Calculated properties

| crystal | case | functional | remark | C_Q (e²qQ/h) of ¹⁷O [MHz] | electric field gradient asymmetry parameter |
|---|---|---|---|---|---|
| amorphous InGaZnO4 (cooled at 270 K/ps) | O atom (bonded to 2 Ga and 1 Zn; 3.69 Å from the defect) at interstitial H (charge -1; as a hydroxyl; nearest metals Ga at 2.5 Å, In at 2.7 Å, Zn at 3.0 Å, In at 3.4 Å and In at 3.5 Å) | r²SCAN | such values missed their lab check; a learned potential made the glass; it may ionize in a larger cell; metals trap two of the electrons, and in HSE06 such forms are almost never as stable as charge +1 | 4.58 | 0.41 |